DFT (PBEsol) predicts that Cu substituting for Pd (next to 4 Mn and 8 Pt) in MnPt4Pd3 (C2/m) (1 in 12) has a lattice parameter a of 5.478 Å, a b-axis lattice constant of 5.477 Å, a unit-cell parameter c of 8.183 Å, a mean distance between the dopant and its 12 nearest neighbours of 2.683 Å and a lattice volume change on a per-atom basis of -0.708 %.

r2SCAN meta-GGA predicts that Pb substituting for Nb (site 1 of 3) in TaNb6C2N5 (P-6m2) (16.7% Pb) has a lattice parameter a of 3.029 Å, a unit-cell parameter c of 21.49 Å, a mean distance between the dopant and its 6 nearest neighbours of 2.840 Å and a lattice volume change on a per-atom basis of 10.64 %.

r2SCAN meta-GGA predicts that Si8Ti7V (Pmmm) has a lattice parameter a of 4.166 Å, a b-axis lattice constant of 7.174 Å and a unit-cell parameter c of 7.587 Å.

r2SCAN meta-GGA gives Na substituting for Ba in Au2Ba4O8Sr (I4/mmm) (1 in every 12 substituted) a lattice parameter a of 8.556 Å, a unit-cell parameter c of 6.962 Å, a mean distance between the dopant and its 8 nearest neighbours of 2.804 Å and a lattice volume change on a per-atom basis of -0.299 %.

r2SCAN meta-GGA predicts that Pb substituting for Ga (site 3 of 3) in ordered Ga0.5Al0.5Sb (Pmm2) (1 in every 6 substituted) has a lattice parameter a of 4.416 Å, a b-axis lattice constant of 4.403 Å, a unit-cell parameter c of 18.63 Å, a mean distance between the dopant and its 4 nearest neighbours of 2.935 Å and a lattice volume change on a per-atom basis of 3.473 %.

HSE06 hybrid DFT gives Bi2CsKSr2 (P4mm) a lattice parameter a of 5.758 Å, a unit-cell parameter c of 8.807 Å, a calculated density of 4.351 g/cc, an average distance from each atom to its closest neighbor of 3.504 Å and a mean nearest-neighbour (NN) separation for cesium of 3.784 Å.

DFT (PBEsol) predicts that Na substituting for Nb in Co2Nb (Fd-3m) (1 in every 8 substituted) has a lattice parameter a of 6.651 Å, a mean distance between the dopant and its 16 nearest neighbours of 2.813 Å and a lattice volume change on a per-atom basis of 0.257 %.

HSE06 hybrid DFT predicts that Pb3Se2Sn2Te3 (R3m) has a lattice parameter a of 4.464 Å, a unit-cell parameter c of 54.69 Å, a calculated density of 7.387 g/cc, an average distance from each atom to its closest neighbor of 3.121 Å and a minimum distance between any two atoms of 3.034 Å.

r2SCAN meta-GGA predicts that Ag6Al2La (P4/mmm) has a lattice parameter a of 4.560 Å and a unit-cell parameter c of 8.537 Å.

r2SCAN meta-GGA gives Tl2Hg3Se4 (C2/c) a lattice parameter a of 12.28 Å, a b-axis lattice constant of 6.965 Å and a unit-cell parameter c of 13.66 Å.

r2SCAN meta-GGA predicts that AlFe4Hf (F-43m) has a lattice parameter a of 6.843 Å.

r2SCAN meta-GGA gives Cs12Na4Pb15Sb (Cm) a lattice parameter a of 14.82 Å, a b-axis lattice constant of 22.07 Å and a unit-cell parameter c of 9.570 Å.

r2SCAN meta-GGA gives a sheet of Cl2CoO8 a lattice parameter a of 4.801 Å and a thickness d from the bottommost to the topmost atom of 6.294 Å.

r2SCAN meta-GGA predicts that N substituting for O (site 4 of 4) in MgO8Cl2 (P21/c) (1 in 32) has a lattice parameter a of 4.877 Å, a b-axis lattice constant of 8.487 Å, a unit-cell parameter c of 7.894 Å, an average nearest-neighbor distance at the doped site of 1.529 Å and a lattice volume change on a per-atom basis of 0.862 %.

r2SCAN meta-GGA predicts that Ge substituting for Al (site 2 of 3) in In5Al3As8 (Cm) (1 in 6) has a lattice parameter a of 27.54 Å, a b-axis lattice constant of 4.231 Å, a unit-cell parameter c of 7.292 Å, a mean distance between the dopant and its 4 nearest neighbours of 2.543 Å and a lattice volume change on a per-atom basis of 0.925 %.

r2SCAN meta-GGA gives Mo6S8Tl (R-3) a lattice parameter a of 9.312 Å and a unit-cell parameter c of 11.71 Å.